First-principles data

r²SCAN predicts that an O atom (bonded to 2 Ga and 1 Zn; to 3 Ga and 1 Zn without the defect; 1.86 Å from the defect) at an O vacancy (charge +2; the missing O was bonded to 2 Ga and 1 Zn; nearest metals Ga at 1.6 Å, Ga at 2.0 Å, Zn at 2.0 Å, Zn at 3.0 Å and Zn at 3.4 Å) in amorphous gallium-zinc oxide (1:1 Ga:Zn) (remark: not checked against measurements; a learned potential made the glass; includes a lasting rearrangement of the glass; without the cell's charged background, about 0.2 eV higher per unit of positive charge; with the core hole its sign may differ) has an O 1s binding energy shift without final-state effects, relative to the O average in the defect-free film of 0.19 eV and an initial-state O 1s core-level binding energy shift relative to the same atom in the defect-free structure of -0.33 eV. r²SCAN gives a Ga atom (bonded to 5 O; 2.36 Å from the defect) at an O vacancy holding one H (charge +1; as H on metal; the missing O was bonded to 3 Ga; nearest metals Ga at 1.9 Å, Ga at 2.1 Å, Ga at 2.4 Å, Ga at 3.4 Å and Ga at 3.6 Å) in amorphous indium-gallium oxide (1:5 In:Ga) (remark: such values missed their lab check; a learned potential made the glass; includes a lasting rearrangement of the glass) a ⁷¹Ga QCC (C_Q) of 32.7 MHz and a η (EFG) of 0.44. LAK on r2SCAN geometries predicts that an O atom (bonded to 1 Ga and 3 Zn; 3.96 Å from the defect) at interstitial H (charge -1; as a hydroxyl; nearest metals Zn at 2.2 Å, Zn at 2.4 Å, Zn at 2.4 Å, Zn at 2.5 Å and Zn at 2.6 Å) in amorphous Ga-Zn oxide (Ga:Zn = 1:2) (remark: such values missed their lab check; a learned potential made the glass; metals trap two of the electrons, and in HSE06 such forms are almost never as stable as charge +1; includes a lasting rearrangement of the glass) has a ¹⁷O QCC (C_Q) of 2.16 MHz. transition-state theory on RPBE//r2SCAN+rVV10 predicts that the reaction PH2C(CH3)3(g) → PHC(CH3)3* + H* (dissociative adsorption) at the two atoms of one dimer (bare Ge and bare Ge) on clean (001) surface of germanium with 2×1 periodicity (2.56 nm² slab cell) (remark: r2SCAN+rVV10 missed its lab check on barriers) has a log₁₀ of the first-order rate constant for reaction from the adsorbed state, in s⁻¹, at 300 °C of 6.7, a log₁₀ of the first-order rate constant for reaction from the adsorbed state, in s⁻¹, at 400 °C of 7.6 and a log₁₀ of the first-order rate constant for reaction from the adsorbed state, in s⁻¹, at 500 °C of 8.3. PBEsol on HSE06 geometries gives an O vacancy (charge 0; 1.5 Å into the amorphous SiO2 from the interface at the C face (000-1) of 4H-SiC; nearest its centre are Si at 1.4 Å, Si at 1.5 Å and O at 2.4 Å) in a stack of nitrided SiO2 on the (0001) and (000-1) faces of 4H-SiC (remark: atoms' shifts narrowly missed their lab check; one small model of the interface) a defect-induced initial-state ΔE_B(Si 2p) for one atom at a distance of 1.4 Å from the defect center of -0.13 eV, a defect-induced initial-state ΔE_B(Si 2p) for one atom at a distance of 1.5 Å from the defect center of -0.17 eV, a mean initial-state O 1s core-level shift (CLS) in binding energy due to the defect for 2 atoms at 2.4 Å from its centre of 0.04 eV, a defect-induced initial-state ΔE_B(O 1s) for one atom at a distance of 2.5 Å from the defect center of -0.02 eV, a defect-induced initial-state ΔE_B(C 1s) for one atom at a distance of 2.7 Å from the defect center of -0.06 eV and a defect-induced initial-state ΔE_B(O 1s) for one atom at a distance of 2.7 Å from the defect center of -0.08 eV. r2SCAN ΔSCF gives an O atom (neighbours Ga at 1.86 Å (which has 5 O), Ga at 2.01 Å (5 O), In at 2.11 Å (5 O); H at 2.21 Å; 2.21 Å from the defect) at an O vacancy with one H 2.6 Å away (charge -1; as H on metal; the missing O was bonded to 1 In, 1 Ga and 1 Zn; the metals nearest to the vacant site are In at 1.5 Å, Ga at 1.6 Å, Ga at 2.6 Å, Ga at 3.5 Å and Ga at 3.6 Å) in a-InGaZnO4 (remark: not checked against measurements; a learned potential made the glass; the structure isn't a minimum in HSE06; metals trap two of the electrons, and in HSE06 such forms are almost never as stable as charge +1; without the cell's charged background, about 0.2 eV higher per unit of positive charge) a XPS chemical shift ΔE_b of the O 1s level relative to its mean in the defect-free film of -0.91 eV. HSE gives the complex formed by a tungsten substitutional on hafnium and a magnesium substitutional on hafnium (WHf–MgHf) in m-HfO2 (charge -1, spin 1/2, about C1 symmetry, nucleus: W with 7 O at 1.86 to 2.22 Å, part of the defect and with the most spin) (remark: transition-metal guests' couplings missed their lab check; much of the isotropic part may be the PAW potential's error; the PAW potential made test molecules' isotropic parts too large; the orbital term is left out, and may be large; the isotropic part lacks core polarization; in a test radical the isotropic part was over 25% off the all-electron value) a smallest-magnitude principal value of A(¹⁸³W) of -111 MHz, a principal ¹⁸³W hyperfine coupling constant (second largest in magnitude) of -167 MHz and a tungsten-183 hyperfine interaction tensor eigenvalue of greatest magnitude of -238 MHz. HSE gives N on O's site next to Si on La's site in hexagonal La2O3 (P-3m1) (charge +3, spin 1/2, on the O site with 4 La at a mean 2.39 Å, about C1 symmetry, nucleus: O with 1 N at 1.36 Å and 4 La at 2.71 to 3.03 Å, 1.36 Å from the atom with the most spin) a p-orbital spin population in the atom's PAW sphere of 0.224 electrons. RPBE on rescaled r2SCAN geometries predicts that chlorine in an interstitial position (Cl_i) in WC (P-6m2) (Cl kicks out one C and occupies its site, Cl2 partial pressure of 1 bar, neglecting compound formation) (remark: not checked against measurements; the small cell strains the interstitial, raising its energy) has a base-10 logarithm of the solid solubility of chlorine at 100 °C in atoms per matrix atom of -123.7, a base-10 logarithm of the solid solubility of chlorine at 400 °C in atoms per matrix atom of -70.6 and a base-10 logarithm of the solid solubility of chlorine at 800 °C in atoms per matrix atom of -45.9. TASK on r2SCAN geometries gives GaAs (F-43m) with Sn on 1.56% of the As sites (3.4×10²⁰ cm⁻³) (periodic array of neutral dopants, at the undoped r2SCAN lattice, no spin-orbit coupling) (remark: not checked against measurements; its carriers are neither clearly free nor bound) a relative valence-band velocity after folding correction, at a hole filling of one per dopant of 0.85, a retained spectral weight of the unfolded valence band at the energy corresponding to one hole per dopant of 59 %, a valence-band weight on Sn at the depth one hole per dopant would empty the band to of 14 % and a share of the band on the replaced atom before doping, valence band, at the level that one hole per dopant would reach of 1.2 %. r²SCAN gives diffusion of interstitial chromium in fluorite CaF2 (path: the lowest for long-range travel, charge +1) (remark: depends on the cell's size; the supercell may bias an open shell's anisotropy; not checked against measurements) a migration energy E_m at ΔV/V_0 = -1.5% (hydrostatic) of 1.692 eV, a migration energy E_m at ΔV/V_0 = +1.5% (hydrostatic) of 1.476 eV, a lowest migration barrier over all orientations under -2% biaxial strain in the (001) plane of 1.729 eV, a lowest migration barrier over all orientations under +2% biaxial strain in the (001) plane of 1.334 eV, a lowest migration barrier over all orientations with uniaxial stress along [110] giving -1% strain of 1.516 eV and a lowest migration barrier over all orientations with uniaxial stress along [110] giving +1% strain of 1.472 eV. r2SCAN ΔSCF on r2SCAN+rVV10 geometries gives a B atom (bonded to 3 O of the surface) of the adsorbed product of the step O-H* + (O)2BCl* → (O)3B* + HCl (earlier: BCl3 binds at O-H and loses Cl as HCl, then the grafted group loses Cl as HCl to another O-H) on hydroxyl-terminated α-Al2O3(0001) at a bridging OH coverage of 15.3 nm⁻² (adsorbed at a surface density of 0.73 × 10¹⁴ per cm²) (remark: not checked against measurements; the product may have lower forms) a boron 1s core-electron binding energy shift (ΔCEBE) from B bonded to 3 Cl in gaseous BCl3 of -3.74 eV, an initial-state component of the B 1s binding energy shift with respect to B coordinated by 3 Cl atoms in gaseous BCl3 of -3.42 eV and a final-state contribution to the B 1s core-level shift relative to B bonded to 3 Cl in gas-phase BCl3 of -0.32 eV. rev-vdW-DF2 predicts that CH2CH2OH adsorbed on (0001)-oriented ruthenium after prior adsorption of 1.9 C₅H₅ groups per nm² (simulation cell of 1.59 nm² in the surface plane) has a net QTAIM charge on the adsorbate of -0.32 e, a Δφ on adsorption of -0.28 eV and a wavenumber of the stiffest harmonic adsorbate mode of 3446 cm⁻¹. LAK on r2SCAN geometries gives an O atom (bonded to 2 Ga and 1 Zn at 1.83 to 1.95 Å) (the lower in coupling of 2 such) in amorphous gallium-zinc oxide (2:1 Ga:Zn) (quenched sample no. 5, free of defects) (remark: such values missed their lab check; a learned potential made the glass) a ¹⁷O QCC (C_Q) of -4.11 MHz. HSE06+D3(BJ)//r2SCAN+rVV10 predicts that a 2-atom Au cluster on α-cristobalite SiO2(101) with 2.4 OSiMe3 and 2.4 OH per nm² (unreacted with the surface) (remark: the same calculation in r2SCAN+rVV10 missed its lab check; may include a change of the surface itself; an atom lies within the surface) has a heaped or upright form energy, taken relative to the flat-lying form of 0.29 eV. rev-vdW-DF2//r2SCAN+rVV10 gives W(NtBu)2(NMe2)2 adsorbed on Si(100)-(2×1), with one NH2 and one H on each dimer, and every NH2 on the same side of the row (coverage 0.42 per nm², intact) (remark: not checked against measurements) an electronic adsorption energy ΔE_ads, exothermic negative of -0.69 eV.